Calculated properties

At the GGA-PBEsol level, Ga3AlNSb3 (No. 160) shows a reflectance at 589 nm of 38.79 %, a 589 nm refractive index of 4.035, a 589 nm extinction coefficient of 1.008, a 193 nm refractive index of 0.968 and a 193 nm extinction coefficient of 2.287.
At the r²SCAN level, AgPtCuAl5 (No. 99) (lattice parameters set to CoPtCuAl5 values) shows a reflectance at 589 nm of 72.81 %, a 589 nm refractive index of 2.897, a 589 nm extinction coefficient of 5.238, a 193 nm refractive index of 1.044 and a 193 nm extinction coefficient of 1.874.
At the r2SCAN+rVV10 level, 2H-WTe2 (No. 194) shows a reflectance at 589 nm of 42.34 %, a 589 nm refractive index of 4.427, a 589 nm extinction coefficient of 1.122, a 193 nm refractive index of 1.389 and a 193 nm extinction coefficient of 2.108.
At the SCAN+rVV10 level, Hf3IrHg2Al3 (P-62m) (at 12 GPa) shows a reflectance at 589 nm of 49.52 %, a 589 nm refractive index of 3.852, a 589 nm extinction coefficient of 2.642, a 193 nm refractive index of 1.794 and a 193 nm extinction coefficient of 2.259.
At the TASK level, Nb7Pb (No. 139) shows a reflectance at 589 nm of 61.84 %, a 589 nm refractive index of 2.893, a 589 nm extinction coefficient of 3.895, a 193 nm refractive index of 1.237 and a 193 nm extinction coefficient of 2.881.
According to r²SCAN, ordered WAl0.5In0.5Se4 (No. 8) has a reflectance at 589 nm of 40.68 %, a 589 nm extinction coefficient of 2.099, a 193 nm refractive index of 1.905 and a 193 nm extinction coefficient of 1.967.
According to r²SCAN, Mg3IrO6 (No. 148) (remark: doubtful: two programs disagree under PBEsol) has a reflectance at 589 nm of 31.47 %, a 589 nm extinction coefficient of 1.615 and a 193 nm extinction coefficient of 1.222.
According to r2SCAN+rVV10, VTi2Si3C6 (P3m1) has a reflectance at 589 nm of 36.17 %, a 589 nm refractive index of 3.844, a 589 nm extinction coefficient of 0.791, a 193 nm refractive index of 1.792 and a 193 nm extinction coefficient of 1.818.
According to HSE, SrO2 (Pnma) (+1.6% biaxial strain in the (001) plane, other dimensions held) has a reflectance at 589 nm of 6.195 %, a 589 nm refractive index of 1.663, a 589 nm extinction coefficient of 0.000, a 193 nm refractive index of 1.831 and a 193 nm extinction coefficient of 0.157.
According to rMS-RPBEl, Sn3Te (P4/mmm) has a reflectance at 589 nm of 82.84 %, a 589 nm refractive index of 1.739, a 589 nm extinction coefficient of 5.748, a 193 nm refractive index of 0.843 and a 193 nm extinction coefficient of 2.216.
According to SG4, cubic TiS2 (No. 227) (sheared by +3.38% between the [001] and [110] axes) has a reflectance at 589 nm of 41.50 %, a 589 nm refractive index of 2.260, a 589 nm extinction coefficient of 2.197, a 193 nm refractive index of 1.178 and a 193 nm extinction coefficient of 1.939. As measured, unstrained TiS2 (P-3m1) has a refractive index of 3.7.
According to HSE06+BSE, Ta2O5 (C2/m) (at 6 GPa) has a reflectance at 589 nm of 16.24 % and a 589 nm refractive index of 2.350. When Ta2O5 (phase not stated) at ambient pressure is measured, the refractive index is 2.24 (single crystal, at 514.5 nm).
At the GGA-PBEsol level, VNi2Si (No. 11) (P = 5 GPa) shows a reflectance at 589 nm of 59.40 %, a 589 nm refractive index of 3.591, a 589 nm extinction coefficient of 3.781, a 193 nm refractive index of 1.828 and a 193 nm extinction coefficient of 1.974.
At the TASK level, HIrS2 (No. 31) (remark: doubtful) shows a reflectance at 589 nm of 40.15 %, a 589 nm refractive index of 3.541 and a 589 nm extinction coefficient of 1.745.
At the WC level, Cd2SnSSe2 (No. 164) shows a reflectance at 589 nm of 36.23 %, a 589 nm refractive index of 2.975, a 589 nm extinction coefficient of 1.691, a 193 nm refractive index of 1.137 and a 193 nm extinction coefficient of 1.497.
At the r²SCAN level, PdPt2AgO6 (No. 65) (+2.4% (001) biaxial strain) shows a reflectance at 589 nm of 38.54 %, a 589 nm refractive index of 3.602, a 589 nm extinction coefficient of 1.505, a 193 nm refractive index of 1.640 and a 193 nm extinction coefficient of 1.479.
At the GGA-PBEsol level, YAu2SnAl (No. 129) (lattice parameters set to YAu2GaAl values) shows a reflectance at 589 nm of 49.71 %, a 589 nm refractive index of 3.135, a 589 nm extinction coefficient of 2.800, a 193 nm refractive index of 1.146 and a 193 nm extinction coefficient of 1.967.
At the r²SCAN level, Sr2HfNbSe6 (P4/mmm) shows a reflectance at 589 nm of 46.28 %, a 589 nm refractive index of 2.801, a 589 nm extinction coefficient of 2.531, a 193 nm refractive index of 1.590 and a 193 nm extinction coefficient of 1.470.
At the B3PW91 level, ordered Zn0.5Cd0.5S0.25Se0.75 (No. 113) shows a reflectance at 589 nm of 19.31 %, a 589 nm refractive index of 2.568, a 589 nm extinction coefficient of 0.002, a 193 nm refractive index of 3.060 and a 193 nm extinction coefficient of 1.596.
According to rSCAN, Mo3PtB4 (No. 47) (+1.5% [100] uniaxial strain) has a reflectance at 589 nm of 60.08 %, a 589 nm refractive index of 3.202, a 589 nm extinction coefficient of 3.799, a 193 nm refractive index of 2.080 and a 193 nm extinction coefficient of 2.311.
At the GGA-PBEsol level, Ti2Hf2O7 (No. 12) (remark: doubtful: it relaxed to a cell whose proportions differ from the given one's by over 8%) shows a reflectance at 589 nm of 10.73 %, a 589 nm refractive index of 1.951, a 589 nm extinction coefficient of 0.185, a 193 nm refractive index of 2.253 and a 193 nm extinction coefficient of 0.978.
At the GGA-PBEsol level, Ni3Sn2Sb (No. 123) shows a reflectance at 589 nm of 61.07 %, a 589 nm extinction coefficient of 3.799, a 193 nm refractive index of 0.830 and a 193 nm extinction coefficient of 2.720.
At the rev-vdW-DF2 level, VPtS3Se (No. 6) (lattice parameters set to SnPtS3Se values) (remark: doubtful: the cells may differ in a second way, such as a distortion that only some of them made, so their differences needn't come from the stated change) shows a reflectance at 589 nm of 40.44 %, a 589 nm refractive index of 3.360 and a 589 nm extinction coefficient of 1.885.
According to GGA-PBEsol, Cu10AlPt (No. 189) has a reflectance at 589 nm of 68.10 %, a 589 nm extinction coefficient of 3.840, a 193 nm refractive index of 1.303 and a 193 nm extinction coefficient of 1.687.
According to SCAN, Zr6GaSi (No. 187) has a reflectance at 589 nm of 57.30 %, a 589 nm refractive index of 3.410, a 589 nm extinction coefficient of 3.534, a 193 nm refractive index of 1.597 and a 193 nm extinction coefficient of 2.626.
At the r2SCAN+D3(BJ) level, Nb2MoWSe8 (Pm) shows a reflectance at 589 nm of 35.63 %, a 589 nm refractive index of 3.842, a 193 nm refractive index of 1.782 and a 193 nm extinction coefficient of 2.256.
At the rev-vdW-DF2 level, SnS (Amm2) shows a reflectance at 589 nm of 50.24 %, a 589 nm refractive index of 4.789, a 589 nm extinction coefficient of 2.232, a 193 nm refractive index of 1.095 and a 193 nm extinction coefficient of 1.956. In experiments on SnS (orthorhombic), the refractive index is 3.6 (single crystal, infrared, extrapolated to zero wavelength, excluding lattice and free-carrier parts, infrared reflection).
According to r²SCAN, ordered EuAu5Al0.5Ga0.5 (No. 115) (lattice parameters set to Ca2Au10AlGa values) has a reflectance at 589 nm of 57.98 %, a 589 nm refractive index of 2.517, a 589 nm extinction coefficient of 3.405, a 193 nm refractive index of 1.405 and a 193 nm extinction coefficient of 1.564.
According to GGA-PBEsol, ordered Hf0.5Ti0.5GeO4 (No. 82) (+1.6% (001) biaxial strain) has a reflectance at 589 nm of 20.17 %, a 589 nm refractive index of 2.631, a 589 nm extinction coefficient of 0.000 and a 193 nm refractive index of 2.005.
According to AM05, MgPd3Cu2 (P-3m1) (+4.5% biaxial strain in the (10-10) plane, other dimensions held) has a reflectance at 589 nm of 60.71 %, a 589 nm refractive index of 2.136, a 589 nm extinction coefficient of 3.451, a 193 nm refractive index of 1.135 and a 193 nm extinction coefficient of 1.244.
At the GGA-PBEsol level, normal spinel MgAl2O4 (-0.75% [111] uniaxial strain) shows a reflectance at 589 nm of 7.931 %, a 589 nm refractive index of 1.784, a 589 nm extinction coefficient of 0.000, a 193 nm refractive index of 2.034 and a 193 nm extinction coefficient of 0.205. Measurements on MgAl2O4 (spinel, Fd-3m) find a refractive index of 1.727 (at 589 nm, depends strongly on impurities).
According to AM05, 4H-Ge (sheared by +3% between the [11-20] and [1-100] axes) (remark: doubtful: the k-mesh, or the interpolation on it, may be too coarse) has a reflectance at 589 nm of 49.09 % and a 589 nm refractive index of 4.974. Experiment gives Ge (Fd-3m) a refractive index of 4.0032 (at 10000 nm, low resistivity n-type).